| crystal | space group | case | theory | remark | result |
|---|---|---|---|---|---|
| SiC | F-43m | Cr substituting for Si at the Si core of a 90° Shockley partial, Burgers vector 1/6⟨112⟩, line along ⟨110⟩, glide plane (111), core structure: glide set, with the double-period reconstruction, one defect per 12.3 Å of line | HSE06 on r2SCAN geometries | not checked against measurements | ground-state charge of the core-segregated defect with EF at the middle of the band gap 1 e; most stable charge state in the bulk with the Fermi level at mid-gap 0.00 e; charge transition level ε(+1/-1) at the dislocation core, relative to the bulk VBM 1.69 eV; (+1/0) transition level above the bulk valence band maximum for the defect in bulk material 0.12 eV |
| Ge | Fd-3m | Li on an interstitial site at the 90° Lomer dislocation, Burgers vector 1/2⟨110⟩, line along ⟨110⟩, glide plane (001), core structure: 5/7 ring, one defect per 16.1 Å of line | HSE06 on r2SCAN geometries | not checked against measurements; an electronic state is unsure; the crystal between the cell's cores is strongly sheared | most stable charge state at the dislocation core with the Fermi level 12% of the way up the gap 1 e; thermodynamically stable defect charge state in bulk, EF at 12% of the band gap above the VBM 1 e |
| interstitial Rh in amorphous LaAlO3 | - | EF at midgap | r2SCAN+rVV10 on r2SCAN geometries | not checked against measurements; a learned potential made the glass | energetically favored charge state 1 e |
| interstitial Ir in amorphous Y2O3 | - | EF at midgap | r2SCAN+rVV10 on r2SCAN geometries | not checked against measurements; a learned potential made the glass | energetically favored charge state 1 e |
| single interstitial Mg atom in a-SiOCN:H with 11% H | - | EF at midgap | r2SCAN | not checked against measurements; the glass is a bond-switching model; no lower charge was tried | energetically favored charge state 0.00 e |
| interstitial Ge in amorphous La2O3 | - | EF at midgap | HSE06 on r2SCAN geometries | not checked against measurements; a learned potential made the glass; this method may prefer other sites | energetically favored charge state 2 e |
| one extra Tl atom in porous carbon-doped silicon oxide (SiCOH) with two methyl groups for each three Si | - | EF at midgap | PBEsol on r2SCAN geometries | not checked against measurements; the glass is a bond-switching model | energetically favored charge state 1 e |
| Si | Fd-3m | Ru_Si at the perfect screw dislocation, Burgers vector 1/2⟨110⟩, line along ⟨110⟩, core structure: glide set, reconstructed with a double period, one defect per 15.4 Å of line | HSE06 on r2SCAN geometries | not checked against measurements | ground-state charge of the core-segregated defect with EF at the middle of the band gap 0.00 e; most stable charge state in the bulk with the Fermi level at mid-gap 0.00 e; charge transition level ε(0/-1) at the dislocation core, relative to the bulk VBM 0.63 eV; charge transition level ε(-1/-2) at the dislocation core, relative to the bulk VBM 0.71 eV |
| single Pt atom inserted into an amorphous SiCN:H network with 39 at.% H | - | EF at midgap | PBEsol on r2SCAN geometries | not checked against measurements; the glass is a bond-switching model | energetically favored charge state 0.00 e |
| an extra W atom in amorphous HfO2 | - | Fermi level at mid-gap | DD-PBE0 on r2SCAN geometries | not checked against measurements; a learned potential made the glass | energetically favored charge state 5 e |
| interstitial Rh in amorphous GeSe2 | - | EF at midgap | DD-PBE0 on r2SCAN geometries | not checked against measurements; a learned potential made the glass; the guest binds to a flaw of the glass in some cells | energetically favored charge state 1 e |
| interstitial Y in amorphous La2O3 | - | EF at midgap | PBEsol on r2SCAN geometries | not checked against measurements; a learned potential made the glass | energetically favored charge state 3 e |
| interstitial K in amorphous Y2Si2O7 | - | EF at midgap | DD-PBE0 on r2SCAN geometries | not checked against measurements; a learned potential made the glass | energetically favored charge state 1 e |